At the r2SCAN+U level, the (10-10) surface of Sc2MoO6 (P321) (on: anion) shows an adsorption energy of H on an anion of -1.59 eV.